First-principles data

When barium lead vanadium oxide (Ba3PbV4O14) [#2] is calculated with r2SCAN meta-GGA, the mean net atomic charge of Ba from Bader analysis is 1.68 e, the mean net atomic charge of Pb from Bader analysis is 1.51 e, the mean net atomic charge of V from Bader analysis is 2.23 e and the mean net atomic charge of O from Bader analysis is -1.10 e.
We ran r2SCAN meta-GGA on Mg3Sc2UN6 [C2/m] and found that its mean net atomic charge of Mg from Bader analysis is 1.71 e, its mean net atomic charge of Sc from Bader analysis is 1.90 e, its mean net atomic charge of U from Bader analysis is 2.44 e and its mean net atomic charge of N from Bader analysis is -1.90 e.
When V3SeBr7 [#8] is calculated with r²SCAN+U+rVV10, the mean net atomic charge of V from Bader analysis is 1.57 e, the mean net atomic charge of Se from Bader analysis is -0.80 e and the mean net atomic charge of Br from Bader analysis is -0.56 e.
When intermetallic Mg8PdGa2 [#12] is calculated with r2SCAN meta-GGA, the mean net atomic charge of Mg from Bader analysis is 1.41 e, the mean net atomic charge of Pd from Bader analysis is -4.51 e and the mean net atomic charge of Ga from Bader analysis is -3.37 e.
When K2Ca2SbP [#99] is calculated with r²SCAN+rVV10, the mean net atomic charge of K from Bader analysis is 0.76 e, the mean net atomic charge of Ca from Bader analysis is 1.36 e, the mean net atomic charge of Sb from Bader analysis is -2.09 e and the mean net atomic charge of P from Bader analysis is -2.15 e.
When intermetallic ZrTiPd6 [#123] is calculated with r2SCAN meta-GGA, the mean net atomic charge of Zr from Bader analysis is 1.81 e, the mean net atomic charge of Ti from Bader analysis is 1.56 e and the mean net atomic charge of Pd from Bader analysis is -0.56 e.
We ran r2SCAN meta-GGA on intermetallic Fe5RhPt4 [#47] and found that its mean net atomic charge of Fe from Bader analysis is 0.79 e, its mean net atomic charge of Rh from Bader analysis is -0.57 e and its mean net atomic charge of Pt from Bader analysis is -0.85 e.
We ran r2SCAN meta-GGA on intermetallic Co5Rh [#12] and found that its mean net atomic charge of Co from Bader analysis is 0.11 e and its mean net atomic charge of Rh from Bader analysis is -0.53 e.
We ran r²SCAN+U+rVV10 on KAgMnCl4 [P21/m] and found that its mean net atomic charge of K from Bader analysis is 0.88 e, its mean net atomic charge of Ag from Bader analysis is 0.60 e, its mean net atomic charge of Mn from Bader analysis is 1.39 e and its mean net atomic charge of Cl from Bader analysis is -0.71 e.
When CdHPO3 [#148] is calculated with r2SCAN meta-GGA, the mean net atomic charge of Cd from Bader analysis is 1.44 e, the mean net atomic charge of H from Bader analysis is -0.59 e, the mean net atomic charge of P from Bader analysis is 3.67 e and the mean net atomic charge of O from Bader analysis is -1.50 e.
We ran r2SCAN meta-GGA on Pd3Au3In [R-3m] and found that its mean net atomic charge of Pd from Bader analysis is -0.09 e, its mean net atomic charge of Au from Bader analysis is -0.20 e and its mean net atomic charge of In from Bader analysis is 0.86 e.
We ran r²SCAN+rVV10 on C14H18N2O [#2] and found that its mean net atomic charge of C from Bader analysis is 0.15 e, its mean net atomic charge of H from Bader analysis is 0.05 e, its mean net atomic charge of O from Bader analysis is -1.24 e and its mean net atomic charge of N from Bader analysis is -0.84 e.
When rubidium silver iron bromide (RbAgFe2Br8) [#147] is calculated with r²SCAN+U+rVV10, the mean net atomic charge of Rb from Bader analysis is 0.89 e, the mean net atomic charge of Ag from Bader analysis is 0.57 e, the mean net atomic charge of Fe from Bader analysis is 1.40 e and the mean net atomic charge of Br from Bader analysis is -0.53 e.
When C12H12N2O2 [#15] is calculated with r²SCAN+rVV10, the mean net atomic charge of C from Bader analysis is 0.13 e, the mean net atomic charge of H from Bader analysis is 0.08 e, the mean net atomic charge of O from Bader analysis is -0.63 e and the mean net atomic charge of N from Bader analysis is -0.67 e.
We ran r²SCAN+rVV10 on cesium lithium silver chloride (CsLiAgCl3) [#63] and found that its mean net atomic charge of Cs from Bader analysis is 0.87 e, its mean net atomic charge of Li from Bader analysis is 0.90 e, its mean net atomic charge of Ag from Bader analysis is 0.57 e and its mean net atomic charge of Cl from Bader analysis is -0.78 e.
We ran r2SCAN meta-GGA on Ni8Si2P [#71] and found that its mean net atomic charge of Ni from Bader analysis is -0.09 e, its mean net atomic charge of Si from Bader analysis is 0.53 e and its mean net atomic charge of P from Bader analysis is -0.36 e.
When actinium hafnium iridium oxide (AcHfIrO6) [#149] is calculated with r2SCAN meta-GGA, the mean net atomic charge of Ac from Bader analysis is 2.41 e, the mean net atomic charge of Hf from Bader analysis is 2.69 e, the mean net atomic charge of Ir from Bader analysis is 2.05 e and the mean net atomic charge of O from Bader analysis is -1.19 e.
When intermetallic Cr8Co [#139] is calculated with r2SCAN meta-GGA, the mean net atomic charge of Cr from Bader analysis is 0.09 e and the mean net atomic charge of Co from Bader analysis is -0.73 e.
When Zr2SbSe6 [#12] is calculated with r²SCAN+rVV10, the mean net atomic charge of Zr from Bader analysis is 2.02 e, the mean net atomic charge of Sb from Bader analysis is 1.15 e and the mean net atomic charge of Se from Bader analysis is -0.87 e.
We ran r2SCAN meta-GGA on SrCo3Ge2 [P63/mmc] and found that its mean net atomic charge of Sr from Bader analysis is 1.34 e, its mean net atomic charge of Co from Bader analysis is -0.05 e and its mean net atomic charge of Ge from Bader analysis is -0.59 e.
When scandium zirconium arsenide (ScZr2As2) [#127] is calculated with r2SCAN meta-GGA, the mean net atomic charge of Sc from Bader analysis is 1.30 e, the mean net atomic charge of Zr from Bader analysis is 1.14 e and the mean net atomic charge of As from Bader analysis is -1.79 e.
When niobium vanadium copper germanide (NbVCu2Ge4) [#99] is calculated with r2SCAN meta-GGA, the mean net atomic charge of Nb from Bader analysis is 1.05 e, the mean net atomic charge of V from Bader analysis is 1.00 e, the mean net atomic charge of Cu from Bader analysis is -0.10 e and the mean net atomic charge of Ge from Bader analysis is -0.46 e.
We ran r²SCAN+rVV10 on barium aluminum selenide (BaAl2Se4) [#125] and found that its mean net atomic charge of Ba from Bader analysis is 1.51 e, its mean net atomic charge of Al from Bader analysis is 2.23 e and its mean net atomic charge of Se from Bader analysis is -1.50 e.
We ran r²SCAN+rVV10 on Ba2H2Po [#139] and found that its mean net atomic charge of Ba from Bader analysis is 1.39 e, its mean net atomic charge of H from Bader analysis is -0.73 e and its mean net atomic charge of Po from Bader analysis is -1.33 e.